Computed values

Task: estimate the r²SCAN + Landauer transport result for the hcp Ru (11-24)[1-100] symmetrical tilt grain boundary containing Si (interstitial, 3.1 solute atoms per nm²) (remark: this method missed its lab check on pure metals' clean boundaries; may not be converged).
Answer: specific resistance added to the clean boundary's -0.090 fΩ m², specific resistance 0.653 fΩ m², mean electron reflection probability 53.5 % and Landauer conductance per area 0.8191 ×10¹⁵ S/m²

Task: estimate the PBEsol + Landauer transport result for Mn at the Σ9 symmetric tilt GB in fcc Cu with boundary plane (114) and tilt axis [1-10] (substituting for Cu, 3.69 solute atoms per nm²) (remark: the same calculation in r2SCAN missed its lab check on pure metals' clean boundaries; a lower structure may exist; what a magnetic solute adds depends strongly on the functional; may not be converged).
Answer: specific resistance added to the clean boundary's 0.119 fΩ m², specific resistance 0.237 fΩ m², mean electron reflection probability 21.2 % and Landauer conductance per area 0.8948 ×10¹⁵ S/m²